Simulation summary

compound & symmetry & system & functional & d_min(Pd–Pd) [Å] & closest Pd···W contact [Å] & d_min(W–W) [Å] \\
\hline
W & Im3̄m & randomly placed Pd atoms on W sites, 3.0 for every 100 atomic sites of the perfect crystal & DFT-PBEsol & 2.79 & 2.70 & 2.66 \\